First-principles data

## Co2Ir3Mo (space group C2/m, No. 12)
GGA-PBEsol results
density of states N(E) averaged over approximately E_F ± 0.2 eV: 1.085 states/eV per atom
degree of spin polarisation around E_F: -21.01 %
Voigt–Reuss–Hill shear modulus: 167.8 GPa
Hill Young's modulus E_H: 426.7 GPa
maximum atom-resolved spin moment: 0.980 Bohr magnetons
ν_H: 0.272

## CoRuMo2 (space group P4/mmm, No. 123)
r2SCAN+SOC results
density of states N(E) averaged over approximately E_F ± 0.2 eV: 0.829 states/eV per atom

## Ni5Fe4 (space group I4/m, No. 87)
r²SCAN results
density of states N(E) averaged over approximately E_F ± 0.2 eV: 0.869 states/eV per atom
degree of spin polarisation around E_F: -66.53 %
maximum atom-resolved spin moment: 2.939 Bohr magnetons

## Mo3PtNi2 (space group Cmmm), on the lattice of Fe3PtNi2
SCAN results
density of states N(E) averaged over approximately E_F ± 0.2 eV: 0.781 states/eV per atom

## Os4Al (space group I4/m), on the lattice of Fe4Al
r²SCAN results
density of states N(E) averaged over approximately E_F ± 0.2 eV: 0.691 states/eV per atom

## In2Hf2C (space group R-3m, No. 166)
HSE12s results
density of states N(E) averaged over approximately E_F ± 0.2 eV: 0.298 states/eV per atom

## Rh (rhodium) (space group R-3m, No. 166), external pressure of 1.5 GPa
r²SCAN results
density of states N(E) averaged over approximately E_F ± 0.2 eV: 1.476 states/eV per atom
⟨v_F⟩: 4.130 10⁵ m/s

## NbCaS3 (space group Pm-3m, No. 221)
GGA-PBEsol results
density of states N(E) averaged over approximately E_F ± 0.2 eV: 0.279 states/eV per atom

## WFePb2O6 (space group Fm-3m, No. 225)
GGA-PBEsol results
density of states N(E) averaged over approximately E_F ± 0.2 eV: 0.229 states/eV per atom
degree of spin polarisation around E_F: -100 %
maximum atom-resolved spin moment: 3.687 Bohr magnetons

## Al4Pd3CoSr2 (space group P-4m2, No. 115), lattice fixed to that of Sr2CoPd3Ga4
PBEsol+SOC results
density of states N(E) averaged over approximately E_F ± 0.2 eV: 0.609 states/eV per atom
maximum atom-resolved spin moment: 0.287 Bohr magnetons
maximum magnitude of the site-projected orbital moment: 0.012 Bohr magnetons

## Li8Mg (space group I4/mmm, No. 139)
r²SCAN results
density of states N(E) averaged over approximately E_F ± 0.2 eV: 0.426 states/eV per atom

## PdCu2Al3 (space group P4/mmm), +1.6% biaxial strain in the (001) plane
HSE12 results
density of states N(E) averaged over approximately E_F ± 0.2 eV: 0.169 states/eV per atom

## Fe2YC6 (space group P-31m, No. 162)
GGA-PBEsol results
remark: doubtful: the cell's symmetry or starting geometry may have kept it from a lower structure
density of states N(E) averaged over approximately E_F ± 0.2 eV: 0.532 states/eV per atom

## ordered Zr0.8Ti0.2Se (space group C2/m, No. 12)
mBEEF results
density of states N(E) averaged over approximately E_F ± 0.2 eV: 0.501 states/eV per atom

## Al2IrCo (space group I4/mmm, No. 139)
r²SCAN results
density of states N(E) averaged over approximately E_F ± 0.2 eV: 0.410 states/eV per atom

## PtSn2Te6 (space group P-3m1, No. 164), -3.6% equibiaxial strain in (10-10)
HSE results
density of states N(E) averaged over approximately E_F ± 0.2 eV: 0.271 states/eV per atom

## PtRuP (space group F-43m, No. 216), +1% equibiaxial strain in (110)
MGGAC results
density of states N(E) averaged over approximately E_F ± 0.2 eV: 0.329 states/eV per atom
⟨v_F⟩: 8.718 10⁵ m/s

## V2Re7 (space group P-3m1), -0.8% biaxial strain in the (0001) plane
GGA-PBEsol results
density of states N(E) averaged over approximately E_F ± 0.2 eV: 0.797 states/eV per atom
strain energy per atom: 3.395 meV atom⁻¹
mean biaxial stress (tension positive): -4.765 GPa

## WPtS4 (space group P2/m)
r2SCAN+rVV10 results
density of states N(E) averaged over approximately E_F ± 0.2 eV: 0.436 states/eV per atom

## AlB2-type BaGa2 (space group P6/mmm)
r²SCAN results
density of states N(E) averaged over approximately E_F ± 0.2 eV: 0.574 states/eV per atom
Voigt–Reuss–Hill shear modulus: 29.48 GPa
Hill Young's modulus E_H: 71.34 GPa
elastic tensor component C11: 88.93 GPa
elastic tensor component C12: 26.99 GPa
elastic tensor component C13: 16.14 GPa

## Ag3Au2 (space group P2/m, No. 10)
r²SCAN results
remark: doubtful: the k-mesh, or the interpolation on it, may be too coarse
density of states N(E) averaged over approximately E_F ± 0.2 eV: 0.235 states/eV per atom

## Ga2NbTiAs2 (space group P4mm, No. 99)
rev-vdW-DF2 results
density of states N(E) averaged over approximately E_F ± 0.2 eV: 0.495 states/eV per atom

## NiPd2 (space group P-3m1, No. 164)
vdW-DF2 results
density of states N(E) averaged over approximately E_F ± 0.2 eV: 1.498 states/eV per atom
⟨v_F⟩: 2.490 10⁵ m/s
degree of spin polarisation around E_F: -76.97 %
maximum atom-resolved spin moment: 0.922 Bohr magnetons

## CuCo (space group R-3m, No. 166), external pressure of 10 GPa
GGA-PBEsol results
density of states N(E) averaged over approximately E_F ± 0.2 eV: 0.979 states/eV per atom
⟨v_F⟩: 3.426 10⁵ m/s
degree of spin polarisation around E_F: -63.61 %
maximum atom-resolved spin moment: 1.488 Bohr magnetons

## InPtCu7 (space group Imm2, No. 44)
TM results
density of states N(E) averaged over approximately E_F ± 0.2 eV: 0.324 states/eV per atom

## A15 Ta3Au (space group Pm-3n), -2% biaxial strain in the (111) plane
GGA-PBEsol results
density of states N(E) averaged over approximately E_F ± 0.2 eV: 1.359 states/eV per atom
strain energy per atom: 8.592 meV atom⁻¹
mean biaxial stress (tension positive): -4.498 GPa

## TiYCl6 (space group Fm-3m, No. 225)
r²SCAN results
density of states N(E) averaged over approximately E_F ± 0.2 eV: 0.751 states/eV per atom
degree of spin polarisation around E_F: 100 %
maximum atom-resolved spin moment: 0.884 Bohr magnetons

## Ni3VTi2 (space group R-3m, No. 166), under uniaxial strain of -2% in the [1-100] direction
GGA-PBEsol results
density of states N(E) averaged over approximately E_F ± 0.2 eV: 1.308 states/eV per atom
strain energy per atom: 3.976 meV atom⁻¹
uniaxial stress (+ tensile, − compressive): -5.203 GPa

## GeSi6C (space group Amm2, No. 38), under uniaxial strain of -0.75% in the [001] direction
HSE results
density of states N(E) averaged over approximately E_F ± 0.2 eV: 0.030 states/eV per atom

## Sn2MoS2Se4 (space group P3m1, No. 156), external pressure of 1.5 GPa
r2SCAN+rVV10 results
density of states N(E) averaged over approximately E_F ± 0.2 eV: 0.172 states/eV per atom

## RuCo3Ag (space group R3m)
LDA results
density of states N(E) averaged over approximately E_F ± 0.2 eV: 1.275 states/eV per atom
degree of spin polarisation around E_F: -34.16 %
maximum atom-resolved spin moment: 1.660 Bohr magnetons

## Ru6PtNi2 (space group P-3m1)
PBEsol+SOC results
density of states N(E) averaged over approximately E_F ± 0.2 eV: 1.272 states/eV per atom